First-principles data

crystal  symmetry  system  method  remark  result  experiment
Al$_2$O$_3$  Fdd2  -  PET-OMAD-S (machine-learned potential)  -  shear modulus (Hill average) 131.6 GPa; Young's modulus (Hill average) 326.4 GPa  Al2O3 (corundum, R-3c): shear modulus = 158 GPa (ceramic, 99.9% pure, 1-6 um grains); Al2O3 (sapphire, R-3c): Young's modulus = 370 GPa (single crystal)
TiZrCa$_2$O$_6$  P4/mmm  -  LAK  doubtful: it includes the strain energy of another functional's geometry  formation energy -3.43 eV per atom  -
TiZrPb$_2$O$_6$  P4/mmm  external pressure of 5 GPa  PBE  -  calculated band gap 2.30 eV  -
CuNi$_4$Co$_3$  P4mm  uniaxially strained by -1% along [100]  PET-OMat-S (machine-learned potential)  -  energy relative to the unstrained cell 0.864 meV/atom; uniaxial stress, positive in tension -2.578 GPa  -
PtTi  Pm-3m  keeping the HfPt lattice  r2SCAN+rVV10  -  magnetic moment 0.47 μB per atom  -
FeCuSe$_2$  P-42m  -  r2SCAN  not the ground state  calculated band gap 0.00 eV  -
ZnTe  F-43m  -  GW (G0W0@PBE)  -  calculated band gap 2.24 eV  band gap = 2.25 eV (cubic, 300 K)
Ni$_2$CoFe$_3$  C2/m  -  EAM (force field)  -  bulk modulus 140 GPa  -
SiSn  C2/c  -  r2SCAN  -  formation energy 0.21 eV per atom  -
Sn2Ge2SeTe3  Cm  +1.5% uniaxial strain along [001]  PBE  -  energy relative to the unstrained cell 0.526 meV/atom; uniaxial stress, positive in tension 0.401 GPa  -
GaCuAsCl  I2$_1$2$_1$2$_1$  external pressure of 8 GPa  PBE  -  longest distance from As to its first shell of neighbours 2.335 Å; change in volume -14.58 %  -
Co$_4$Hf$_4$Sc$_7$  Fm-3m  -  PBE  -  magnetic moment 0.08 μB per atom  -
SnSi$_2$O$_6$  C2  (001) in-plane biaxial strain of -1.5%  PBEsol  -  lattice constant a 9.044 Å; lattice constant b 4.792 Å; lattice constant c 5.718 Å; density 3.630 g/cm³; mean distance to the nearest neighbour 1.669 Å; shortest distance from O to its first shell of neighbours 1.630 Å  -
rock salt RbI  -  -  GW (G0W0@PBE)  -  calculated band gap 5.93 eV  band gap = 6.15 eV (NaCl structure)
Ga$_3$PAs$_2$  I-4m2  -  PBEsol  without LO-TO splitting  highest zone-center phonon 347 cm⁻¹  -
BaHfSi3O9  #188  (0001) biaxial strain, ε = +0.8%  r2SCAN  -  electron effective mass 0.63 electron masses  -
SnZrHfSe$_6$  P3m1  -  rev-vdW-DF2  doubtful: the gap is so narrow that the bands may be inverted  hole mass (harmonic mean over directions) 0.492 m_e  -
H2Mg2SiO5  Imm2  -  SCAN  -  electron effective mass 0.47 electron masses  -
Tl$_2$PbGeTe$_2$  -  nanosheet, uniaxial Δa/a$_0$ = +1.2%, with a the shortest lattice vector  PBEsol  doubtful  work function 5.21 eV  -
PbZn$_3$Te$_4$  P6$_3$mc  -  LDA  -  hole mass (harmonic mean over directions) 0.541 m_e  -
GeSi$_3$C$_3$Sn  Pm  (010) in-plane biaxial strain of -2.4%  PET-OMat-S (machine-learned potential)  -  energy relative to the unstrained cell 14.91 meV/atom; mean in-plane stress, positive in tension -7.474 GPa  -
hexagonal GeSb4Te7  P-3m1  -  LDA  doubtful: it includes the strain energy of another functional's geometry  formation energy -0.09 eV per atom  formation enthalpy = -135.32 kJ/mol (layered tetradymite-like, 298 K, silver-saturated, extrapolated from 455-505 K, EMF of galvanic cells)
Sc3Al2GaN6  Pmm2  on the lattice of Sc3Al2InN6  vdW-DF2  -  calculated band gap 1.01 eV  -
Cu$_3$NaO$_2$  R-3m  external pressure of 2.5 GPa  WC  -  hole mass (harmonic mean over directions) 0.712 m_e  -